DFT results

| compound | case | method | remark | lower limit of log10 of the uptake-rate ratio Cu(111)/HfO₂ at 150 °C | lower limit of log10 of the uptake-rate ratio Cu(111)/HfO₂ at 250 °C | upper end of the range of log10(rate on Cu(111) / rate on HfO₂) for uptake at 150 °C | upper end of the range of log10(rate on Cu(111) / rate on HfO₂) for uptake at 250 °C |
|---|---|---|---|---|---|---|---|
| clean copper (111) versus OH-terminated amorphous HfO₂ (6.7 OH/nm²) | initial uptake of HfCl4 after the inhibitor 2,2,6,6-tetramethyl-3,5-heptanedione (enol) (100 Pa; a layer with a one-molecule gap in each cell wherever it stays), p_precursor = 10 Pa | transition-state theory on optB88-vdW//r²SCAN+rVV10 (no better than guessing on published processes) | r2SCAN+rVV10 missed its lab check on sticking probabilities; first steps on ideal surfaces, not a film's selectivity; one patch of a glass that a learned potential made; the limits are for a further step that takes 1 s or no time; this approach missed its lab check on selectivity; uptake on Cu(111) is rough | -4.0 | -6.3 | 0.0 | 0.0 |